DFT results

## ScPtP (P-62m)
DFT-r2SCAN results
plasma frequency: 1.57 eV
rms Fermi velocity: 3.55 ×10⁵ m/s
resistivity times mean free path: 74.7 ×10⁻¹⁶ Ω m²
lowest plasma frequency: 1.35 eV
highest plasma frequency: 1.93 eV
resistivity times mean free path along best axis: 52.8 ×10⁻¹⁶ Ω m²

## SrPt3 (R-3m)
DFT-r2SCAN results
plasma frequency: 3.25 eV
rms Fermi velocity: 3.88 ×10⁵ m/s
resistivity times mean free path: 20.2 ×10⁻¹⁶ Ω m²
lowest plasma frequency: 2.22 eV
highest plasma frequency: 3.66 eV
resistivity times mean free path along best axis: 16.5 ×10⁻¹⁶ Ω m²

## monoclinic YSc₂Te₄ (C2/m)
r2SCAN+rVV10 results
plasma frequency: 1.94 eV
rms Fermi velocity: 2.92 ×10⁵ m/s
resistivity times mean free path: 41.4 ×10⁻¹⁶ Ω m²
lowest plasma frequency: 1.10 eV
highest plasma frequency: 2.52 eV
resistivity times mean free path along best axis: 28.0 ×10⁻¹⁶ Ω m²

## tetragonal ErCo₂Ge₂ (I4/mmm)
DFT-r2SCAN results
plasma frequency: 3.57 eV
rms Fermi velocity: 4.00 ×10⁵ m/s
resistivity times mean free path: 16.2 ×10⁻¹⁶ Ω m²
lowest plasma frequency: 3.19 eV
highest plasma frequency: 4.22 eV
resistivity times mean free path along best axis: 12.3 ×10⁻¹⁶ Ω m²

## tetragonal CaPd₂Ge₂ (P4/nmm)
DFT-r2SCAN results
plasma frequency: 5.31 eV
rms Fermi velocity: 6.82 ×10⁵ m/s
resistivity times mean free path: 12.2 ×10⁻¹⁶ Ω m²
lowest plasma frequency: 3.46 eV
highest plasma frequency: 6.03 eV
resistivity times mean free path along best axis: 9.19 ×10⁻¹⁶ Ω m²

## hexagonal NbNiGa (P6̄m2)
DFT-r2SCAN results
plasma frequency: 2.86 eV
rms Fermi velocity: 2.99 ×10⁵ m/s
resistivity times mean free path: 20.3 ×10⁻¹⁶ Ω m²
lowest plasma frequency: 2.27 eV
highest plasma frequency: 3.77 eV
resistivity times mean free path along best axis: 11.7 ×10⁻¹⁶ Ω m²

## tetragonal CuRh₂O₄ (I4₁/amd)
DFT-r2SCAN results
plasma frequency: 1.16 eV
rms Fermi velocity: 1.35 ×10⁵ m/s
resistivity times mean free path: 54.7 ×10⁻¹⁶ Ω m²
lowest plasma frequency: 0.94 eV
highest plasma frequency: 1.50 eV
resistivity times mean free path along best axis: 36.2 ×10⁻¹⁶ Ω m²

## orthorhombic BiRh₃O₆ (Cmmm)
DFT-r2SCAN results
plasma frequency: 2.58 eV
rms Fermi velocity: 2.67 ×10⁵ m/s
resistivity times mean free path: 21.6 ×10⁻¹⁶ Ω m²
lowest plasma frequency: 1.72 eV
highest plasma frequency: 3.03 eV
resistivity times mean free path along best axis: 14.7 ×10⁻¹⁶ Ω m²